## AlIrMgRh in F-43m, no. 216, (110) surface plane, 10.7 Å thick
DFT (r2SCAN) results
surface energy σ: 2.1 J/m²

## Pt<sub>2</sub>Te in P6<sub>3</sub>/mmc, no. 194, (0001) surface plane, 13.0 Å thick
DFT (r2SCAN) results
surface energy σ: 2.0 J/m²

## Ta2Mo in I4/mmm, (110) surface, 4.5 Å film
DFT (r2SCAN) results
surface energy σ: 2.8 J/m²

## Mg2PdAu6 in C2/m, (010) surface, 5.9 Å film
DFT (r2SCAN) results
surface energy σ: 1.2 J/m²

## CuPd<sub>6</sub>Zn<sub>2</sub> in Fmmm, no. 69, (100) surface plane, 4.0 Å thick
HSEsol results
remark: doubtful: it includes the strain energy of another functional's geometry
surface energy σ: 1.7 J/m²

## AgIn<sub>4</sub>Rh<sub>5</sub> in P4/mmm, no. 123, (101) surface plane, 12.5 Å thick
SG4 results
remark: doubtful: it includes the strain energy of another functional's geometry
surface energy σ: 2.1 J/m²

## In<sub>3</sub>Mg<sub>2</sub>Pd<sub>4</sub> in P-3m1, no. 164, (11-20) surface plane, 6.8 Å thick
SevenNet-0 (machine-learned potential) results
surface energy σ: 0.7 J/m²

## Ti2WCu in P4/mmm, (110) surface, 8.9 Å film
PET-OMAD-S (machine-learned potential) results
surface energy σ: 2.2 J/m²

## HCoOCl in P63mc, (11-20) surface, 8.2 Å film
DFT (PBEsol) results
surface energy σ: 0.2 J/m²

## Co<sub>2</sub>GeZn in P4/mmm, no. 123, (110) surface plane, 6.0 Å thick
optB86b-vdW results
remark: doubtful: it includes the strain energy of another functional's geometry
surface energy σ: 1.6 J/m²

## Mo<sub>3</sub>Sb<sub>2</sub>V<sub>3</sub> in R32, no. 155, (10-10) surface plane, 6.1 Å thick
DFT (r2SCAN) results
surface energy σ: 2.2 J/m²

## FeOPdTe in P4/nmm, no. 129, (101) surface plane, 7.0 Å thick
DFT (PBEsol) results
surface energy σ: 0.9 J/m²